| Formula | Functional | Remark | Result |
|---|---|---|---|
| LiI (110) deposited on rhombohedral GeTe (11-20) | r2SCAN+rVV10 with HSE06 band edges | - | VBO (LiI − GeTe) -2.02 eV; CBO (LiI − GeTe) 2.24 eV |
| ErNiSb (110) deposited on ZnSiAs₂ (110) | r2SCAN+rVV10 with HSE06 band edges | 4f levels left out | VBO (ErNiSb − ZnSiAs₂) 0.337 eV; CBO (ErNiSb − ZnSiAs₂) -0.959 eV |
| P63mc InN(10-10) on Pmc21 ScAlN2(100) [wurtzite (11-20)] | r2SCAN+rVV10 with HSE06 band edges | - | VBO (InN − ScAlN₂) 0.505 eV; CBO (InN − ScAlN₂) -3.02 eV |
| hexagonal BN (0001) deposited on WS₂ (0001) | r2SCAN+rVV10 with HSE06 band edges | - | VBO (BN − WS₂) -0.761 eV; CBO (BN − WS₂) 3.25 eV |
| Pnma CaZrO3(010) on Cmc21 SrBi2Ta2O9(100) | r2SCAN+rVV10 with HSE06 band edges | - | VBO (CaZrO₃ − SrBi₂Ta₂O₉) -0.310 eV; CBO (CaZrO₃ − SrBi₂Ta₂O₉) 1.59 eV |
| SrHfO₃ (010) deposited on PbZrO₃ (001) | r2SCAN+rVV10 with HSE06 band edges | - | VBO (SrHfO₃ − PbZrO₃) -0.920 eV; CBO (SrHfO₃ − PbZrO₃) 1.29 eV |
| CdO (100) deposited on SnO₂ (100), coincidence cell 3 | r2SCAN+rVV10 with HSE06 band edges | - | VBO (CdO − SnO₂) 1.49 eV; CBO (CdO − SnO₂) -0.485 eV |
| SnS₂ (0001) deposited on NaInS₂ (10-11) | r2SCAN+rVV10 with HSE06 band edges | - | VBO (SnS₂ − NaInS₂) -1.24 eV; CBO (SnS₂ − NaInS₂) -1.76 eV |
| ScTaO₄ (110) deposited on Y₂Ti₂O₇ (110) | r2SCAN+rVV10 with HSE06 band edges | - | VBO (ScTaO₄ − Y₂Ti₂O₇) 0.102 eV; CBO (ScTaO₄ − Y₂Ti₂O₇) 1.39 eV |
| Pnma CaSnO3(100) on P-4m2 Ga2AsP(112) [zincblende (110)] | r2SCAN+rVV10 with HSE06 band edges | - | VBO (CaSnO₃ − Ga₂AsP) -3.74 eV; CBO (CaSnO₃ − Ga₂AsP) -1.29 eV |
| hexagonal GaN (10-10) deposited on MgGeN₂ (100), coincidence cell 2 | r2SCAN+rVV10 with HSE06 band edges | - | VBO (GaN − MgGeN₂) 0.534 eV; CBO (GaN − MgGeN₂) -0.432 eV |
| LiF (100) deposited on K₂PtS₂ (011) | r2SCAN+rVV10 with HSE06 band edges | - | VBO (LiF − K₂PtS₂) -5.41 eV; CBO (LiF − K₂PtS₂) 4.03 eV |
| BaTiF₆ (11-20) deposited on CuGaS₂ (101) | r2SCAN+rVV10 with HSE06 band edges | - | VBO (BaTiF₆ − CuGaS₂) -5.52 eV; CBO (BaTiF₆ − CuGaS₂) -1.06 eV |
| CdBr₂ (0001) [4H polytype] deposited on hexagonal BN (0001) | r2SCAN+rVV10 with HSE06 band edges | - | VBO (CdBr₂ − BN) -1.05 eV; CBO (CdBr₂ − BN) -2.68 eV |
| InN (0001)A deposited on cubic HfO₂ (111) | r2SCAN+rVV10 with HSE06 band edges | - | VBO (InN − HfO₂) 2.66 eV; CBO (InN − HfO₂) -2.09 eV |
| P63mc AlN(10-10) on P3121 Se(10-10) | r2SCAN+rVV10 with HSE06 band edges | - | VBO (AlN − Se) -1.48 eV; CBO (AlN − Se) 2.59 eV |
| Fm-3m LiF(100) on F-43m ScNiSb(110), fit 3 | r2SCAN+rVV10 with HSE06 band edges | - | VBO (LiF − ScNiSb) -7.17 eV; CBO (LiF − ScNiSb) 4.31 eV |
| MgO (100) deposited on hexagonal Si₃N₄ (10-10) | r2SCAN+rVV10 with HSE06 band edges | - | VBO (MgO − Si₃N₄) -2.07 eV; CBO (MgO − Si₃N₄) -1.16 eV |
| Fm-3m BaS(100) on Fm-3m MnO(100) | r2SCAN+rVV10 with HSE06 band edges | - | VBO (BaS − MnO) -0.864 eV; CBO (BaS − MnO) -0.809 eV |
| ScAlN₂ (100) [wurtzite (11-20)] deposited on ScAl₃N₄ (010) [wurtzite (11-20)] | r2SCAN+rVV10 with HSE06 band edges | - | VBO (ScAlN₂ − ScAl₃N₄) 0.244 eV; CBO (ScAlN₂ − ScAl₃N₄) -0.586 eV |
| Fm-3m NaBr(100) on F-43m GaAs(110) | r2SCAN+rVV10 with HSE06 band edges | - | VBO (NaBr − GaAs) -2.29 eV; CBO (NaBr − GaAs) 1.74 eV |
| LiCl (100) deposited on AlGa₃N₄ (010) [wurtzite (11-20)] | r2SCAN+rVV10 with HSE06 band edges | - | VBO (LiCl − AlGa₃N₄) -1.66 eV; CBO (LiCl − AlGa₃N₄) 2.51 eV |
| Pnma BaCl2(100) on Pnma SrCaGe(100) | r2SCAN+rVV10 with HSE06 band edges | - | VBO (BaCl₂ − SrCaGe) -5.23 eV; CBO (BaCl₂ − SrCaGe) 0.166 eV |
| MgO (100) deposited on HfSiO₄ (110) | r2SCAN+rVV10 with HSE06 band edges | - | VBO (MgO − HfSiO₄) 1.79 eV; CBO (MgO − HfSiO₄) 1.19 eV |
| InP (110) deposited on cubic SrZrO₃ (110) | r2SCAN+rVV10 with HSE06 band edges | - | VBO (InP − SrZrO₃) 2.79 eV; CBO (InP − SrZrO₃) -0.681 eV |
| CaF₂ (110) deposited on BiOBr (001), coincidence cell 2 | r2SCAN+rVV10 with HSE06 band edges | - | VBO (CaF₂ − BiOBr) -1.38 eV; CBO (CaF₂ − BiOBr) 5.32 eV |
| Fm-3m SrO(100) on Pm-3m PbTiO3(100) | r2SCAN+rVV10 with HSE06 band edges | - | VBO (SrO − PbTiO₃) -0.308 eV; CBO (SrO − PbTiO₃) 1.76 eV |
| SnSe (100) (Pnma) deposited on SnS (100) | r2SCAN+rVV10 with HSE06 band edges | - | VBO (SnSe − SnS) 0.0727 eV; CBO (SnSe − SnS) -0.173 eV |
| GaF₃ (11-20) deposited on TeO₃ (11-20) | r2SCAN+rVV10 with HSE06 band edges | - | VBO (GaF₃ − TeO₃) -1.84 eV; CBO (GaF₃ − TeO₃) 2.78 eV |
| hexagonal GaN (11-20) deposited on AlAs (110) | r2SCAN+rVV10 with HSE06 band edges | - | VBO (GaN − AlAs) -1.16 eV; CBO (GaN − AlAs) 0.0624 eV |
| CaS (100) deposited on Ca₄P₂O (001) | r2SCAN+rVV10 with HSE06 band edges | - | VBO (CaS − Ca₄P₂O) -1.50 eV; CBO (CaS − Ca₄P₂O) -0.136 eV |
| R-3c Al2O3(0001) on F-43m ZnTe(110) | r2SCAN+rVV10 with HSE06 band edges | - | VBO (Al₂O₃ − ZnTe) -3.17 eV; CBO (Al₂O₃ − ZnTe) 2.99 eV |